First-principles data

Crystal & Symmetry & Theory & Remark & Result \\
\hline
HgAs$_2$ & P$\bar{3}$m1, No. 164 & r2SCAN+SOC & The undoped crystal's own electrons and holes change the coefficient by 10 μV/K or more up to 10¹⁸ per cm³ at 300 K, up to 10¹⁹ at 600 K and up to 10²⁰ at 900 K, and the second set's often at heavier doping and lower temperature too. Those values, of which some even have their sign reversed, hang on the gap, and on giving electrons and holes the same relaxation time. r2SCAN usually makes a gap too narrow. HSE06 gives these bands a gap of 0.26 eV & intrinsic carrier concentration at 300 K 5e+17 cm^-3; intrinsic carrier concentration at 600 K 8e+18 cm^-3; intrinsic carrier concentration at 900 K 2.7e+19 cm^-3 \\
SiTe$_2$ & I$\bar{4}$2d, No. 122 & r2SCAN+SOC & The undoped crystal's own electrons and holes change the coefficient by 10 μV/K or more up to 10¹⁸ per cm³ at 900 K, and the second set's often at heavier doping and lower temperature too. Those values hang on the gap, and on giving electrons and holes the same relaxation time. r2SCAN usually makes a gap too narrow. HSE06 gives these bands a gap of 1.35 eV & intrinsic carrier concentration at 600 K 2.1e+15 cm^-3; intrinsic carrier concentration at 900 K 1.3e+17 cm^-3 \\
Cu2CdSiTe2S2 & C2 & r2SCAN+SOC & The undoped crystal's own electrons and holes change the coefficient by 10 μV/K or more up to 10¹⁸ per cm³ at 900 K, and the second set's often at heavier doping and lower temperature too. Those values hang on the gap, and on giving electrons and holes the same relaxation time. r2SCAN usually makes a gap too narrow. HSE06 gives these bands a gap of 1.55 eV & intrinsic carrier concentration at 600 K 1.9e+15 cm^-3; intrinsic carrier concentration at 900 K 1.1e+17 cm^-3 \\
Cu$_3$PO$_4$ & I$\bar{4}$2m, No. 121 & HSE06+SOC & - & intrinsic carrier concentration at 900 K 9.2e+16 cm^-3 \\
YPtAs & P6$_3$/mmc, No. 194 & r2SCAN+SOC & The undoped crystal's own electrons and holes change the coefficient by 10 μV/K or more up to 10²¹ per cm³ at 300 K, up to 10²¹ at 600 K and up to 10²¹ at 900 K, and the second set's often at heavier doping and lower temperature too. Those values, of which some even have their sign reversed, hang on the overlap, and on giving electrons and holes the same relaxation time. r2SCAN can close a real gap & intrinsic carrier concentration at 300 K 1.6e+21 cm^-3; intrinsic carrier concentration at 600 K 1.6e+21 cm^-3; intrinsic carrier concentration at 900 K 1.7e+21 cm^-3 \\
CdI2-type HfS$_2$ & - & HSE06+SOC & - & intrinsic carrier concentration at 900 K 3.1e+15 cm^-3 \\
Ca$_3$PbH$_2$ & Cmcm, No. 63 & HSE06+SOC & - & intrinsic carrier concentration at 300 K 4.8e+16 cm^-3; intrinsic carrier concentration at 600 K 1.9e+18 cm^-3; intrinsic carrier concentration at 900 K 9.7e+18 cm^-3 \\
AgCd2InSe4 & I-42m & r2SCAN+SOC & The undoped crystal's own electrons and holes change the coefficient by 10 μV/K or more up to 10¹⁹ per cm³ at 900 K, and the second set's often at heavier doping and lower temperature too. Those values hang on the gap, and on giving electrons and holes the same relaxation time. r2SCAN usually makes a gap too narrow. HSE06 gives these bands a gap of 1.13 eV & intrinsic carrier concentration at 600 K 2.6e+16 cm^-3; intrinsic carrier concentration at 900 K 4.5e+17 cm^-3 \\
CaIn$_2$P$_2$ & P6$_3$/mmc, No. 194 & r2SCAN+SOC & The undoped crystal's own electrons and holes change the coefficient by 10 μV/K or more up to 10¹⁸ per cm³ at 900 K, and the second set's often at heavier doping and lower temperature too. Those values hang on the gap, and on giving electrons and holes the same relaxation time. r2SCAN usually makes a gap too narrow. HSE06 gives these bands a gap of 1.12 eV & intrinsic carrier concentration at 600 K 7.6e+15 cm^-3; intrinsic carrier concentration at 900 K 2.5e+17 cm^-3 \\
SnSbBS$_4$ & P2$_1$, No. 4 & r2SCAN+SOC & - & intrinsic carrier concentration at 900 K 2.8e+15 cm^-3 \\
Sn3TeS8 & R-3m & HSE06+SOC & - & intrinsic carrier concentration at 600 K 1.2e+16 cm^-3; intrinsic carrier concentration at 900 K 4.6e+17 cm^-3 \\
AgScTe$_2$ & P$\bar{3}$m1, No. 164 & r2SCAN+SOC & The undoped crystal's own electrons and holes change the coefficient by 10 μV/K or more up to 10¹⁸ per cm³ at 300 K, up to 10¹⁹ at 600 K and up to 10²⁰ at 900 K, and the second set's often at heavier doping and lower temperature too. Those values hang on the gap, and on giving electrons and holes the same relaxation time. r2SCAN usually makes a gap too narrow. HSE06 gives these bands a gap of 0.52 eV & intrinsic carrier concentration at 300 K 5.2e+17 cm^-3; intrinsic carrier concentration at 600 K 6.7e+18 cm^-3; intrinsic carrier concentration at 900 K 2.3e+19 cm^-3 \\